Calculated properties

Formula  Space group  System  Functional  Remark  Result  measured
CsIBr6  R-3m  in the CsICl6 lattice  EV93  doubtful  average ε∞ 7.210; polarization-averaged long-wavelength refractive index 2.685  -
Ca2Nb2O7 (calcium pyroniobate)  C2/m  -  r2SCAN+D3(BJ)  -  average ε∞ 3.382; polarization-averaged long-wavelength refractive index 1.839  Ca2Nb2O7 (P21): refractive index = 2.17 (single crystal, greatest principal value)
SrTiO3  Imma  -  PBEsol  -  average ε∞ 6.323; polarization-averaged long-wavelength refractive index 2.514  SrTiO3 (Pm-3m): electronic permittivity = 6.1 (refractive index squared); SrTiO3 (cubic, Pm-3m): refractive index = 2.41 (mean index)
KIrSe2  R3m  -  PBEsol  doubtful  average ε∞ 10.61; isotropic average of the lattice thermal conductivity tensor at 300 K 7.024 W/(m·K); lattice thermal conductivity perpendicular to the c axis at 300 K 9.709 W/(m·K); κL along the c axis at 300 K 1.655 W/(m·K); average κL at 300 K (isotopically pure) 7.138 W/(m·K); polarization-averaged long-wavelength refractive index 3.258  -
NiAs-type magnesium selenide  P63/mmc  -  r2SCAN  -  average ε∞ 5.818; polarization-averaged long-wavelength refractive index 2.412; birefringence n∥ − n⊥ relative to the optic axis -0.003  MgSe (rock salt, Fm-3m): refractive index = 2.44 (at 589 nm); MgSe (rock-salt, Fm-3m): electronic permittivity = 5.95
CsNaIn2O2  Cm  -  r2SCAN+D3(BJ)  -  average ε∞ 5.324; polarization-averaged long-wavelength refractive index 2.308  -
Sr2GeO4 (strontium orthogermanate)  P21/m  -  r2SCAN+D3(BJ)  -  average ε∞ 3.076; polarization-averaged long-wavelength refractive index 1.754  -
KAuSe2  P4/mbm  -3% biaxial strain in the (100) plane  r2SCAN+D3(BJ)  doubtful  average ε∞ 7.328; polarization-averaged long-wavelength refractive index 2.707  -
Sr2ZnTeO6  C2/m  -  r2SCAN+D4  -  average ε∞ 3.918; polarization-averaged long-wavelength refractive index 1.979  -
In2S3 (indium sulfide)  C2/m  ε_biax = +3% in the (001) plane  r2SCAN+D3(BJ)  -  average ε∞ 6.995; polarization-averaged long-wavelength refractive index 2.645  In2S3 (γ, P-3m1): refractive index = 2.84 (300 K, Sb-doped); unstrained In2S3 (I41/amd): electronic permittivity = 6.5
Cs2Rb2BeAsP  R3m  -  PBEsol  doubtful  average ε∞ 4.957; polarization-averaged long-wavelength refractive index 2.226  -
TlPF4  C2  -  r2SCAN  -  average ε∞ 2.554; polarization-averaged long-wavelength refractive index 1.598  -
Zn3CdO2S2  C2  +3% biaxial strain in the (001) plane  PBEsol  doubtful  average ε∞ 6.466; polarization-averaged long-wavelength refractive index 2.543  -
CsRb2WO3F3  R3  -  r2SCAN  -  average ε∞ 2.483; polarization-averaged long-wavelength refractive index 1.576; birefringence n∥ − n⊥ relative to the optic axis -0.049  -
K2MgGeTe4  I-42m  -  PBEsol  doubtful  average ε∞ 7.629; polarization-averaged long-wavelength refractive index 2.762  -
Li2CdSnS4  I-42m  ε_biax = -3% in the (001) plane  r2SCAN+D3(BJ)  -  average ε∞ 4.654; polarization-averaged long-wavelength refractive index 2.157; birefringence n∥ − n⊥ relative to the optic axis -0.065  -
NaAgGa2S2Te2  C2  on the lattice of NaAgAl2S2Te2  PBEsol  doubtful  average ε∞ 7.829; polarization-averaged long-wavelength refractive index 2.798  -
In2Ga2AlN5  Imm2  -  PBEsol  doubtful  average ε∞ 6.940; isotropic average of the lattice thermal conductivity tensor at 300 K 45.13 W/(m·K); average κL at 300 K (isotopically pure) 46.34 W/(m·K); polarization-averaged long-wavelength refractive index 2.634  -
Sr2CaMg6Sb6  P-31m  -  PBEsol  -  average ε∞ 10.42; isotropic average of the lattice thermal conductivity tensor at 300 K 4.525 W/(m·K); lattice thermal conductivity perpendicular to the c axis at 300 K 4.568 W/(m·K); κL along the c axis at 300 K 4.441 W/(m·K); average κL at 300 K (isotopically pure) 4.574 W/(m·K); polarization-averaged long-wavelength refractive index 3.228  -
SrLu2Se4  Fd-3m  -  r2SCAN+D4  -  average ε∞ 5.113; polarization-averaged long-wavelength refractive index 2.261; birefringence n∥ − n⊥ relative to the optic axis 0.000  -
CaTl2I4  C2/m  -  PBEsol  doubtful: the cell's symmetry or starting geometry may have kept it from a lower structure  average ε∞ 4.971  -
HfTi2SiC4  P3m1  -  PBEsol  doubtful  average ε∞ 18.16; polarization-averaged long-wavelength refractive index 4.261  -
CsRb2MgBr5  Immm  -  PBEsol+D3(BJ)  -  average ε∞ 2.831; polarization-averaged long-wavelength refractive index 1.683  -
Sr2Mg2SeS3  Pmm2  -  r2SCAN  -  average ε∞ 4.607; polarization-averaged long-wavelength refractive index 2.146  -